Computed values

SrPtGe₃ (I4mm), r2SCAN structure by PBEsol + Boltzmann transport with a constant relaxation time (remark: the same calculation in r2SCAN missed its lab check on Hall coefficients for a constant mean free path) => normal Hall coefficient at 295 K (low field along a, negative for n-type conduction) 1.81 ×10⁻¹⁰ m³/C, low-field ordinary Hall coefficient R_H at 295 K for B ∥ c 5.32 ×10⁻¹⁰ m³/C, orientationally averaged weak-field ordinary Hall coefficient at 295 K 2.98 ×10⁻¹⁰ m³/C
Sr2Cu6P5 (I4/mmm), r2SCAN structure by r2SCAN + Boltzmann transport with a constant relaxation time (remark: this method missed its lab check on Hall coefficients for a constant mean free path) => normal Hall coefficient at 295 K (low field along a, negative for n-type conduction) 9.61 ×10⁻¹⁰ m³/C, low-field ordinary Hall coefficient R_H at 295 K for B ∥ c 1.93 ×10⁻¹⁰ m³/C, orientationally averaged weak-field ordinary Hall coefficient at 295 K 7.05 ×10⁻¹⁰ m³/C
Ca₃Pb (Pm3̄m), r2SCAN structure by LAK + Boltzmann transport with a constant mean free path (remark: the same calculation in r2SCAN missed its lab check; its Fermi surface is small, so slight doping could change this greatly; it has a gap, or nearly one, in some functional, so may be no metal; the lattice has imaginary phonons at 295 K in one or more functionals) => ordinary Hall effect (OHE) coefficient at 295 K (weak field, negative for electrons) -108 ×10⁻¹⁰ m³/C
LiLuSn (P6₃mc), r2SCAN structure by HSE06 + Boltzmann transport with a constant mean free path (remark: the same calculation in r2SCAN missed its lab check; this method found a gap on its coarse mesh, which may be false; a component's sign depends on the scattering that is assumed) => normal Hall coefficient at 295 K (low field along a, negative for n-type conduction) -4.04 ×10⁻¹⁰ m³/C, low-field ordinary Hall coefficient R_H at 295 K for B ∥ c 2.09 ×10⁻¹⁰ m³/C, orientationally averaged weak-field ordinary Hall coefficient at 295 K -2.00 ×10⁻¹⁰ m³/C
SrRu₂Ge₂ (I4/mmm), r2SCAN structure by PBEsol + Boltzmann transport with a constant relaxation time (remark: the same calculation in r2SCAN missed its lab check on Hall coefficients for a constant mean free path; the mean Hall coefficient's sign depends on the scattering that is assumed) => normal Hall coefficient at 295 K (low field along a, negative for n-type conduction) -4.84 ×10⁻¹⁰ m³/C, low-field ordinary Hall coefficient R_H at 295 K for B ∥ c 12.1 ×10⁻¹⁰ m³/C, orientationally averaged weak-field ordinary Hall coefficient at 295 K 0.802 ×10⁻¹⁰ m³/C
Nb3Bi (Pm-3n), r2SCAN structure by HSE06 + Boltzmann transport with a constant relaxation time (remark: the same calculation in r2SCAN missed its lab check on Hall coefficients for a constant mean free path; the mean Hall coefficient's sign depends on the scattering that is assumed) => ordinary Hall effect (OHE) coefficient at 295 K (weak field, negative for electrons) -3.42 ×10⁻¹⁰ m³/C
Cu₃Sn (P6₃/mmc), r2SCAN structure by PBEsol + Boltzmann transport with a constant relaxation time (remark: the same calculation in r2SCAN missed its lab check on Hall coefficients for a constant mean free path) => normal Hall coefficient at 295 K (low field along a, negative for n-type conduction) 1.09 ×10⁻¹⁰ m³/C, low-field ordinary Hall coefficient R_H at 295 K for B ∥ c 0.845 ×10⁻¹⁰ m³/C, orientationally averaged weak-field ordinary Hall coefficient at 295 K 1.00 ×10⁻¹⁰ m³/C
RhBi2 (P-1), r2SCAN structure, axes a < b < c by PBEsol + Boltzmann transport with a constant mean free path (remark: the same calculation in r2SCAN missed its lab check; without dispersion, so weakly bound layers or chains may lie too far apart; a component's sign depends on the scattering that is assumed) => orientationally averaged weak-field ordinary Hall coefficient at 295 K 8.87 ×10⁻¹⁰ m³/C
Zr₃Al₄C₆ (R3̄m), r2SCAN structure by r2SCAN + SOC + Boltzmann transport with a constant relaxation time (remark: the same calculation in r2SCAN missed its lab check on Hall coefficients for a constant mean free path; a component's sign depends on the scattering that is assumed; may not be converged; so anisotropic that a polycrystal's value can lie far from the mean) => normal Hall coefficient at 295 K (low field along a, negative for n-type conduction) 1.85 ×10⁻¹⁰ m³/C, low-field ordinary Hall coefficient R_H at 295 K for B ∥ c -2.74 ×10⁻¹⁰ m³/C, orientationally averaged weak-field ordinary Hall coefficient at 295 K 0.320 ×10⁻¹⁰ m³/C
MgPd5P (P4/mmm), r2SCAN structure by PBEsol + Boltzmann transport with a constant relaxation time (remark: the same calculation in r2SCAN missed its lab check on Hall coefficients for a constant mean free path; the mean Hall coefficient's sign depends on the scattering that is assumed) => normal Hall coefficient at 295 K (low field along a, negative for n-type conduction) 0.820 ×10⁻¹⁰ m³/C, low-field ordinary Hall coefficient R_H at 295 K for B ∥ c -4.06 ×10⁻¹⁰ m³/C, orientationally averaged weak-field ordinary Hall coefficient at 295 K -0.806 ×10⁻¹⁰ m³/C
PtHg₄ (Im3̄m), r2SCAN structure by r2SCAN + Boltzmann transport with a constant relaxation time (remark: this method missed its lab check on Hall coefficients for a constant mean free path) => ordinary Hall effect (OHE) coefficient at 295 K (weak field, negative for electrons) 21.5 ×10⁻¹⁰ m³/C
Li₃Tl (Fm3̄m), r2SCAN structure by LAK + Boltzmann transport with a constant mean free path (remark: the same calculation in r2SCAN missed its lab check) => ordinary Hall effect (OHE) coefficient at 295 K (weak field, negative for electrons) 0.623 ×10⁻¹⁰ m³/C